{"formula": "(101)-oriented alpha-cristobalite SiO2 with a silanol number of 4.9 OH/nm2 (all single silanols)", "case": "reaction O-AlEt2* + H2O2 → O-AlEt(OOH)* + C2H6 (co-reactant's ligand exchange; following O-H* + AlEt3 → O-AlEt2* + C2H6; the grafted Al is bonded to one O and one OH of the surface), lateral cell size 1.63 nm²", "xc": "HSE06-D3(BJ)//r2SCAN+rVV10", "remark": "r2SCAN+rVV10 missed its lab check on barriers", "ΔE‡ relative to the adsorbed reactants [eV]": 0.83, "energy of the transition state with respect to the infinitely separated reactants [eV]": -0.06, "reverse activation energy relative to the adsorbed products [eV]": 1.22}
{"formula": "clean Ag(111)", "case": "ordered monolayer of the phosphonic acid C12H24F3O3P (R-PO(OH)2 → RPO3H* + ½ H2, R = 12,12,12-trifluorododecyl)", "xc": "r2SCAN+rVV10 on rev-vdW-DF2 geometries", "remark": "not checked against measurements; a small difference, which magnifies errors", "differential reaction energy per molecule from 3.47 to 3.97 molecules/nm² (negative = favorable) [eV]": -3.2, "differential reaction energy per molecule from 3.97 to 4.63 molecules/nm² (negative = favorable) [eV]": -2.2}
{"formula": "perovskite KTaO3 with 2 Ta replaced by Nb in a supercell of 8 formula units", "case": "single stress-free SQS cell, Cm", "xc": "DD-PBE0 on r2SCAN+rVV10 geometries", "remark": "not checked against measurements", "theoretical energy band gap [eV]": 3.59}
{"formula": "interstitial B at the Σ3 (112)[1-10] symmetric tilt grain boundary in L12 Al3Sc", "case": "solute coverage of 1.22 nm⁻²", "xc": "r²SCAN", "minimum B–Al separation [Å]": 2.13, "minimum B–Sc separation [Å]": 2.63, "extra boundary-normal displacement of the grains compared with the clean boundary (positive = expansion) [Å]": 0.09}
{"formula": "Sn-decorated Σ7(321)/[-111] STGB in fcc-Ir", "case": "on Ir sites, solute coverage 3.62 atoms/nm²", "xc": "r²SCAN", "minimum Sn–Ir separation [Å]": 2.55, "net Bader charge of the Sn solute atom [e]": 1.12, "extra boundary-normal displacement of the grains compared with the clean boundary (positive = expansion) [Å]": 0.17}
{"formula": "amorphous oxide with a metal composition of In:Ga:Zn = 1:2:1", "case": "H atom (neighbours Ga at 1.57 Å (which has 3 O); nearest O at 2.70 and 2.73 Å) at an O vacancy holding two H (charge +2; as one H on metal and a hydroxyl; the missing O was bonded to 2 Ga and 1 Zn; nearest metals Ga at 1.6 Å, Zn at 2.7 Å, Ga at 2.8 Å, Ga at 2.8 Å and Ga at 3.1 Å)", "xc": "HSE06 on r2SCAN geometries", "remark": "such values missed their lab check, which had only other elements; a learned potential made the glass", "²H quadrupolar coupling constant (C_Q) [MHz]": 0.070, "asymmetry parameter η of the electric field gradient tensor": 0.07}
{"formula": "elemental silicon", "case": "substitutional Au dopant adjacent to a substitutional Te dopant, charge 0, spin 1/2, about Cs symmetry, nucleus: Si with 4 Si at 2.36 to 2.37 Å, 5.9 Å from the atom with the most spin, mean of 2 alike", "xc": "HSE", "Voronoi spin population of the atom [electrons]": 0.035, "atomic s spin population ρs (PAW sphere) [electrons]": 0.003, "site-projected net spin of p character (PAW sphere) [electrons]": 0.013, "integrated d spin density inside the atomic PAW sphere [electrons]": 0.001}
{"formula": "wurtzite AlN", "sg": "P63mc", "case": "Be on Al's site next to Ge on Al's site, charge +1, spin 1/2, about C1 symmetry, nucleus: Ge with 4 N at 1.87 to 1.88 Å, part of the defect, 3.75 Å from the atom with the most spin", "xc": "r2SCAN on HSE06 geometries", "remark": "the sign means little, as η is near 1", "e²qQ/h of ⁷³Ge [MHz]": -10.1}
{"formula": "amorphous In-Ga-Zn oxide (In:Ga:Zn = 1:1:4)", "case": "O atom (bonded to 4 Zn at 1.93 to 1.99 Å), defect-free, quenched sample 6", "xc": "r2SCAN with semicore states", "remark": "such values missed their lab check; a learned potential made the glass", "¹⁷O NMR quadrupolar coupling parameter C_Q [MHz]": 1.16}
{"formula": "monoclinic gallium sesquioxide", "case": "In atom occupying a Ga lattice site adjacent to a Li atom occupying a Ga lattice site, charge -1, spin 1/2, on the Ga site with 4 O at a mean 1.84 Å and the Ga site with 6 O at a mean 2.00 Å, about C1 symmetry, nucleus: Ga with 6 O at 1.84 to 2.12 Å, 4.21 Å from the atom with the most spin", "xc": "DD-PBE0 on HSE06 geometries", "CQ(⁶⁹Ga) [MHz]": -25.4, "Voronoi spin population of the atom [electrons]": 0.000}
{"formula": "amorphous SiO_x (x = 1.75) in a supercell of composition Si40O70", "case": "reaction Si-Si + H2 → Si-H + H-Si of one molecule with one Si-Si bond, at one 2.33 Å bond picked for a low transition state and as typical, with the attacked Si bonded to 3 O and 1 Si, and the leaving Si to 2 O and 2 Si at angles of 103°, 113° and 114° to the bond, at the transition state", "xc": "r2SCAN+rVV10", "remark": "the glass is a bond-switching model; other bonds change too", "net atomic charge on the attacked Si (Bader) [e]": 2.96, "AIM charge on the departing silicon atom [e]": 2.40, "Bader charge q of the attacking H from the incoming molecule [e]": -0.71, "net atomic charge of the transferred H from Bader analysis [e]": -0.49}
{"formula": "cubic Y2O3", "sg": "Ia-3", "case": "Pd migration by the interstitial mechanism, path: the lowest for long-range travel, charge +2", "xc": "r²SCAN", "remark": "a change of spin could lower the barrier; the supercell may bias an open shell's anisotropy; not checked against measurements", "strain derivative of the migration barrier for biaxial strain in the (001) plane (tensile positive), minimum over orientations [meV/%]": -74, "strain derivative of the migration barrier for biaxial strain in the (001) plane (tensile positive), maximum over orientations [meV/%]": 10, "min. dE_m/dε over orientations (uniaxial stress ∥ [110], tensile ε > 0) [meV/%]": -79, "upper limit over orientations of the slope of hopping barrier versus tensile strain, uniaxial loading along [110] [meV/%]": 52}
{"formula": "a single V adatom on monolayer WSe2", "xc": "r2SCAN+rVV10", "dTS(ad–Se), shortest, lowest-barrier hop [Å]": 2.55, "saddle-point height over the outermost atom of the clean surface, lowest-energy hopping path [Å]": 1.91, "QTAIM (Bader) charge at the saddle point of the lowest-barrier hop [e]": 0.55, "adatom local spin magnetic moment, magnitude, by Hirshfeld analysis at the saddle of the minimum-barrier hop [Bohr magnetons]": 3.98}
{"formula": "Co at the Ir(111)/bilayer graphene coincidence interface", "case": "solute density one per 0.83 nm², 13:16 coincidence cell, 13.9° rotation, graphene strained by -0.5% and -0.5%", "xc": "r2SCAN+rVV10", "remark": "not checked against measurements; an idealized interface, with no sites tried inside the graphene", "E_seg at the most favorable segregation site, relative to a substitutional site in bulk Ir (negative if bound) [eV]": -0.34}
{"formula": "monoclinic ZrO2", "sg": "P21/c", "case": "La on Zr's site next to Ta on Zr's site, charge +1, spin 1/2, about C1 symmetry, nucleus: O with 3 Zr at 2.06 to 2.16 Å, 2.79 Å from the atom with the most spin", "xc": "PBEsol on HSE06 geometries", "remark": "a lower, rearranged state exists", "isotropic hyperfine interaction with the oxygen-17 nucleus [MHz]": -2.49, "electron–nuclear dipolar coupling constant T for ¹⁷O (A∥ = A_iso + 2T) [MHz]": -5.48, "Voronoi spin population of the atom [electrons]": 0.034}
{"formula": "amorphous Ga-Zn mixed oxide with a molar Ga-to-Zn ratio of 1:5", "case": "O atom (bonded to 1 Ga and 2 Zn; 2.83 Å from the defect) at an O vacancy holding one H (charge -1; as H on metal; the missing O was bonded to 4 Zn; nearest metals Zn at 1.9 Å, Zn at 2.0 Å, Zn at 2.1 Å, Zn at 2.2 Å and Zn at 3.4 Å)", "xc": "HSE06 on r2SCAN geometries", "remark": "such values missed their lab check; a learned potential made the glass; it may ionize in a larger cell; metals trap two of the electrons, and in HSE06 such forms are almost never as stable as charge +1", "¹⁷O NMR quadrupolar coupling parameter C_Q [MHz]": 4.71}
{"formula": "molybdenum", "sg": "Im-3m", "case": "cleavage fracture on a (100) plane decorated with Ca_Mo substitutional defects, 2.52 Ca atoms/nm² (1 per 4 primitive surface cells), charge-neutral supercell, cleaved between atomic layers 1.58 Å apart", "xc": "r²SCAN", "remark": "not checked against measurements; r2SCAN probably overstates the clean faces' magnetism", "Griffith work of fracture after relaxation (both fracture surfaces together) [J/m²]": 4.96}
{"formula": "an O vacancy near the interface of Al2O3/SiO2 on Si(001)", "case": "1.4 Å into the amorphous SiO2 from interface 4, the lower (001) face of Si against SiO2, at a site bonded to 2 Si", "xc": "r²SCAN", "remark": "one site in one model; one charge is only metastable; includes a wider rearrangement of the stack; the same calculation in HSE06 missed its lab check", "Et − Ev (+2/+1), Si [eV]": -0.10, "Et − Ev (+2/0), Si [eV]": -0.44}
{"formula": "complexation equilibrium [Hf(H3SiO4)(OH)(H2O)5]²⁺ + H4SiO4 ⇄ [Hf(H3SiO4)2(H2O)6]²⁺ in water", "case": "ligand, in any protonation state: silicate", "xc": "r2SCAN-D4/SMD//B3LYP-D4 with 12 explicit outer waters", "remark": "not checked against measurements, and ωB97M-V/SMD's mean absolute error on binding constants is 2.5 log units", "base-10 logarithm of the equilibrium constant at 25 °C": 0.7}
{"formula": "amorphous Ga-Zn oxide (Ga:Zn = 1:1)", "case": "Ga atom (neighbours O at 1.80, 1.81, 1.87 and 1.94 Å; nearest metal Zn at 3.11 Å; 3.86 Å from the defect) at an O vacancy holding one H (charge 0; as H on metal; the missing O was bonded to 2 Ga and 2 Zn; nearest metals Ga at 1.7 Å, Ga at 1.9 Å, Zn at 2.2 Å, Zn at 2.4 Å and Zn at 3.5 Å)", "xc": "HSE06 on r2SCAN geometries", "remark": "not checked against measurements; a learned potential made the glass; this method's Ga and In couplings were 30 to 70% too small in two measured radicals; the isotropic part lacks core polarization; this form is never the stable one in HSE06", "A_iso(⁶⁹Ga) [MHz]": 57.2, "⁶⁹Ga hyperfine tensor principal component with the smallest absolute value [MHz]": 54.4, "principal value of A(⁶⁹Ga) with the second-largest magnitude [MHz]": 54.6, "⁶⁹Ga HFC tensor principal value of greatest magnitude [MHz]": 62.6}
{"formula": "CH2CCHC(ads) → CHCCHC(ads) + H(ads) on RuAl(110) with mixed Al/Ru termination", "xc": "r2SCAN+rVV10//rev-vdW-DF2", "remark": "not checked against measurements; the slab's lower magnetic state isn't used", "reaction energy at infinite separation of the adsorbed species [eV]": -0.48}
{"formula": "ZrO2:La (Pca2₁, 6.25% cation-site substitution, 1.56% of O sites vacant for charge balance)", "case": "(001) epitaxial film, 0% biaxial strain, alloy modeled by one Zr30La2O63 SQS, polarization reversal of 32 formula units along the lowest path found without constraints", "xc": "r2SCAN+rVV10", "remark": "not checked against measurements", "polarisation switching barrier [meV per formula unit]": 26.1}
{"formula": "sixfold-coordinated site on GaF3(01-12)", "case": "reaction Ga(hfac)3* → Ga vacancy + Ga(hfac)3(g) at a top Ga atom (originally bonded to 6 F), A = 2.01 nm² per surface cell", "xc": "r2SCAN+rVV10", "remark": "not checked against measurements; a state may be metastable", "energy required for desorption of the etch product [eV]": 2.83}
{"formula": "reaction Rh(cod)(Cp)* → Rh(Cp)* + cod* on Rh(211) precovered with 7.9 O per nm²", "case": "1.78 nm² cell, cod: 1,5-cyclooctadiene", "xc": "optB88-vdW//rev-vdW-DF2", "remark": "the same calculation in rev-vdW-DF2 missed its lab check on clean surfaces' barriers; DFT didn't follow the whole path; the clean surface's value is doubtful; it binds differently on the clean surface", "transition-state destabilisation relative to the clean surface, both energies referenced to the gas (positive = less stable) [eV]": 2.27}